Computed values

DFT (r2SCAN) run on orthorhombic AlGaScN3 [Cmc21], neutral Ga antisite on the Sc site, 24-atom supercell, referenced to the pure elements finished: energy of formation = 2.72 eV